1. the gas-phase reaction HfI4 + SiH3NHSiH3 → Hf(N(SiH3)2)I3 + HI, second reactant: a molecular model of an imide bridge; surface modeled: silicon nitride: ωB97X-D3(BJ) H-I distance (new bond, second product) 1.61 angstrom, H–I Mayer bond order in the second product (new bond) 0.99
2. the gas-phase dissociation MoEtCl⁺ → MoEt⁺ (rearranged) + Cl: ωB97M-V//ωB97X-D3(BJ) (remark: not checked against measurements) dissociation energy (T = 0 K) 3.37 eV
3. Al3Sc [Pm-3m], Cr_{Al}: RPBE (remark: not checked against measurements) relative formation energy of Cr (most stable site = 0) under extreme Al-rich conditions, at which a native defect forms at no energy cost 1.19 eV, relative formation energy of Cr (most stable site = 0) under extreme Sc-rich conditions, at which a native defect forms at no energy cost 0.00 eV, ΔE_f relative to the most stable Cr site (midpoint chemical potentials) 0.00 eV
4. NH2NH on Ru(0001) in the presence of preadsorbed acac (2.5 ligands/nm²), 1.59 nm² cell, acac: acetylacetonate: optB88-vdW//rev-vdW-DF2 (remark: the same calculation in rev-vdW-DF2 missed its lab check on clean surfaces) E_f (vs. NH3(g), H2(g)) 0.37 eV
5. MoSi2 [I4/mmm], free-standing 3.13 nm thick (001) film, 24 atomic layers, both faces Si-terminated and cut 1.29 Å above the next Mo layer: PBEsol on rescaled r2SCAN geometries (remark: not checked against measurements) E − E_bulk per atom at 0 K 0.140 eV per atom, excess energy normalized by the nominal surface area at 0 K 2.64 J/m^2
6. gas-phase reaction SnCl3(SH) → SnCl3 + SH: a collision-limit estimate on ωB97M(2)//PBE0-D3(BJ) (remark: not checked against measurements) upper-bound log10 k(p→∞) at 200 °C, with k in s⁻¹ -14.3, upper-bound log10 k(p→∞) at 300 °C, with k in s⁻¹ -8.7, upper-bound log10 k(p→∞) at 400 °C, with k in s⁻¹ -4.9
7. α-quartz SiO2(0001) surface with a geminal silanol density of 9.7 nm⁻², ordered monolayer of the silanetriol C2H8O3Si (O-H* + R-Si(OH)3 → O-Si(OH)2R* + H2O, R = ethyl), molecular coverage 4.87 nm⁻², 1 per periodic cell: rev-vdW-DF2 (remark: not checked against measurements; the silanes aren't cross-linked) monolayer formation energy per molecule from the uncoated substrate and the vapor (negative values favorable) -0.53 eV, area-normalised energy of reaction between the uncoated substrate and the vapour (negative when exothermic) -2.6 eV/nm²
8. wurtzite GaN with 4.17% Sr and 4.17% Hf on the cation sublattice, fully relaxed Ga44Sr2Hf2N48 supercell, one special quasi-random structure: HSE (remark: not checked against measurements) thickness-mode electromechanical coupling coefficient kt² 2.6 %
9. single gas-phase pair of neutral Kr and Os atoms, most stable electronic state found, E = 0 for the dissociated atoms: scalar-relativistic MP2 (remark: not checked against measurements; lacks spin-orbit coupling, which matters here) energy relative to the separated atoms at R = 1.1 Å 143.1 eV, energy relative to the separated atoms at R = 1.2 Å 91.54 eV, energy relative to the separated atoms at R = 1.3 Å 59.22 eV, energy relative to the separated atoms at R = 1.4 Å 38.62 eV, energy relative to the separated atoms at R = 1.5 Å 25.36 eV, energy relative to the separated atoms at R = 1.6 Å 16.78 eV
10. monoclinic O2Zr [P2_1/c], vanadium incorporated on the Zr sublattice, charge +1, atom: O with 1 V at 1.73 Å and 2 Zr at 2.33 to 2.34 Å, 1.7 Å from the defect: HSE06 ΔSCF on r2SCAN geometries (remark: such values missed their lab check) O 1s binding energy shift with respect to the corresponding site in the pristine bulk 1.07 eV, O 1s BE shift referenced to the mean over O sites in the pristine host 0.82 eV
11. 2H-WSe2:As (P63/mmc, [As] = 3.2×10²⁰ cm⁻³, 1% of Se sites), neutral dopants periodically arranged in the layered bulk, cell fixed to the undoped r2SCAN+rVV10 one, spin-orbit interaction omitted: LAK on r2SCAN+rVV10 geometries (remark: the same calculation in HSE06 missed its lab check; the sampled k-points may miss some valleys) hole Drude effective mass 0.864 m0, unscreened plasma energy ħω_p 0.717 eV
12. gas-phase dissociative electron attachment e⁻ + SeMeCl → SeMe + Cl⁻: CCSD(T)//ωB97X-D3(BJ) (remark: not checked against measurements) 0 K thermochemical limit for the reaction -0.94 eV
13. m-HfO2, W_{Hf}, q = +1, S = 1/2, approximately C1 symmetry: DD-PBE0 on HSE06 geometries summed spin population Σρ(Hf) 0.03 electrons, summed spin population Σρ(O) 0.21 electrons, summed spin population Σρ(W) 0.76 electrons
14. P in place of one Rh atom 3.7 Å below the Rh(100) surface: rev-vdW-DF2 (remark: this method missed its lab check on pure metals) E_form(P_Rh) with respect to PH3(g) − 3/2 H2(g) and solid Rh -0.37 eV
15. ferroelectric LiO3Ta, In_{Ta}, Δμ_i = 0 for all elements, relative to the elemental phases: r2SCAN with HSE06 band edges (remark: not checked against measurements) defect formation energy with E_F halfway between the VBM and CBM 6.44 eV, energetically most favorable charge state, Fermi level halfway between VBM and CBM -2 e
16. the gas-phase dissociation Rh(OMe)2 → Rh(OMe) + OCH3: PBE0-D3(BJ)//ωB97X-D3(BJ) (remark: not checked against measurements) bond cleavage energy at 0 K 2.98 eV
17. O-site F in amorphous In-Ga mixed oxide ([In]:[Ga] = 1:1), site: O, original bond lengths: O–Ga 1.98 and 2.04 Å, O–In 2.16 and 2.54 Å: HISS (remark: a learned potential made the glass; not checked against measurements; one site in one model) (+/−) level's depth below the conduction band minimum -0.53 eV
18. a-InGaZnO (In:Ga:Zn = 4:2:3), O atom (bonded to 3 In and 1 Ga at 1.92 to 2.27 Å), defect-free quenched configuration #3: r2SCAN with semicore states (remark: such values missed their lab check; a learned potential made the glass) C_Q(¹⁷O) -1.99 MHz
19. wurtzite Al0.75Sc0.25N alloyed with Ga at 33.3% of the cation sites, stress-free, single Al20Ga16Sc12N48 special quasirandom structure, collective polarization reversal through the hexagonal-BN-like intermediate: GGA-PBEsol switched charge density along c divided by two (P_s) 120.0 μC cm⁻²
20. single gas-phase pair of neutral Sr and Cs atoms, energies in the center-of-mass system, collision at zero impact parameter, lowest state found: scalar-relativistic CCSD(T) (remark: not checked against measurements) closest-approach distance at 1 eV 3.272 angstrom, closest-approach distance at 3 eV 2.611 angstrom, closest-approach distance at 10 eV 2.086 angstrom, closest-approach distance at 30 eV 1.690 angstrom, closest-approach distance at 100 eV 1.303 angstrom, closest-approach distance at 300 eV 0.981 angstrom
21. a-InGaZnO (In:Ga:Zn = 2:1:3), O atom (bonded to 2 In and 2 Zn at 1.98 to 2.21 Å), defect-free quenched configuration #1: HSE06 on r2SCAN geometries (remark: such values missed their lab check; a learned potential made the glass) C_Q(¹⁷O) 2.16 MHz
22. single gas-phase pair of neutral Co and Sr atoms, most stable electronic state found: scalar-relativistic r2SCAN highest occupied orbital eigenvalue ε_H at 2 Å -3.23 eV, highest occupied orbital eigenvalue ε_H at 2.2 Å -2.87 eV
23. Ta(CH3)2Cl adsorbed on the Si-terminated TaSi2(10-12) surface: r2SCAN+rVV10//rev-vdW-DF2 (remark: the same calculation in rev-vdW-DF2 missed its lab check; the surface itself rearranges) E_f (vs. Ta(s), CH4(g), HCl(g), H2(g)) -0.85 eV
24. the reaction SiH2Cl* → SiH2* + Cl* on Si-terminated Mo5Si3(110): optB88-vdW//rev-vdW-DF2 (remark: the same calculation in rev-vdW-DF2 missed its lab check) transition-state energy relative to the adsorbed reactant 0.91 eV